Calculated properties

crystal & space group & case & method & remark & result \\
\hline
magnesium lead selenide MgPb$_4$Se$_5$ & C2/m, no. 12 & (100) slab, film 18.3 angstroms in thickness & PBEsol & - & theoretical lowest direct bandgap 0.977 eV \\
Ti$_2$Pt$_2$SeS$_3$Te$_4$ & P1, no. 1 & - & r2SCAN+rVV10 & - & avg. distance from S to its 3 NNs 2.417 Å \\
HfWSi2C4 & P3m1 & - & MS0 & - & near-Fermi-level density of states (DOS, window half-width ≈ 0.4 eV) 0.327 states/eV per atom \\
strontium yttrate & Fd$\bar{3}$m, no. 227 & Lu substituting for Y (LuY), substitution level 1/8 & r2SCAN-L & doubtful: it includes the strain energy of another functional's geometry & ΔE$_{sub}$ 0.1 eV \\
intermetallic PdCuAl$_2$ & Fm$\bar{3}$m, no. 225 & Co substituting for Pd (CoPd), substitution level 1/8 & r2SCAN & - & ΔE$_{sub}$ 0.9 eV \\
intermetallic Ti$_4$MnRh$_3$ & P4/mmm, no. 123 & (110) slab, film 10.5 angstroms in thickness & PET-OMat-S (machine-learned potential) & - & E$_{surf}$ 2.0 J m⁻² \\
cesium rubidium rhodium oxide CsRb$_3$RhO$_4$ & Cm, no. 8 & - & M06-SX & doubtful: it includes the strain energy of another functional's geometry & mixing enthalpy with respect to C2/m Cs$_4$RhO$_4$ and C2/m Rb$_4$RhO$_4$ 7.016 meV per atom \\
tantalum niobium vanadium nitride Ta$_2$NbVN$_4$ & Pmm2, no. 25 & neutral vacancy on the Nb sublattice (v$_{\mathrm{Nb}}$), 32 atoms per supercell & r2SCAN & - & near-Fermi-level density of states (DOS, window half-width ≈ 0.4 eV) 0.241 states/eV per atom; spin polarization P close to the Fermi level 21.95 %; net magnetic moment of the simulation cell (spin only) 1.515 μB; maximum site-projected spin moment 0.430 μB \\
WC-type tungsten mononitride & - & Cr substituting for W (CrW), substitution level 1/18 & PBEsol & - & ΔE$_{sub}$ -1.3 eV \\
Nb4WGe3 & I4/mcm & (101) surface, 11.4 Å film & LDA & - & theoretical bandgap energy 0.0 eV \\
iron aluminum silicide Fe$_2$AlSi & P4/mmm, no. 123 & (110) slab, film 15.7 angstroms in thickness & PBEsol & - & near-Fermi-level density of states (DOS, window half-width ≈ 0.2 eV) 0.838 states/eV per atom; spin polarization P close to the Fermi level -38.14 %; maximum site-projected spin moment 1.425 μB \\
intermetallic Sc$_5$Ru$_4$Au & P4/mmm, no. 123 & (101) slab, film 9.4 angstroms in thickness & PET-OMat-S (machine-learned potential) & - & E$_{surf}$ 1.9 J m⁻² \\